orthorhombic LuMoN3 (No. 63) | GGA-PBEsol | bulk modulus 161 GPa
trigonal BaMgPH (No. 156) | mBEEF | hole mass (harmonic mean over directions) 0.721 m_e
rhombohedral BaZn3Si (No. 160) | HSE12s | volume 24 Å³ per atom
tetragonal Ta5Fe (No. 123) | HSE06 hybrid DFT | bulk modulus 171 GPa
trigonal ZrMoSe3Te (No. 156), +1% (0001) biaxial strain, out-of-plane dimension fixed | TPSS | density of states within about 0.2 eV of the Fermi level 0.382 states/eV per atom
Hf2V2N3 (I4/mmm) | r2SCAN meta-GGA | density 10.43 g/cm³ | mean distance to the nearest neighbour 2.060 Å | lattice constant a 4.419 Å | lattice constant c 8.167 Å | mean distance from the V site to its 4 nearest neighbours 2.126 Å
cubic K2SiCl6 (No. 225) | GGA-PBEsol | lowest optical phonon at the zone centre (negative if imaginary) 21.59 cm⁻¹ | mean electronic relative permittivity 2.897 | long-wavelength refractive index (mean over directions) 1.702 | birefringence (extraordinary less ordinary index) 0.000
rhombohedral lanthanum iron oxide (No. 167), biaxially strained by +2.4% in the (0001) plane | HSE06 hybrid DFT | largest spin moment on one atom 4.203 μB [expt.: unstrained LaFeO3 (Pnma): ordered moment 4.6 μB (for Fe)]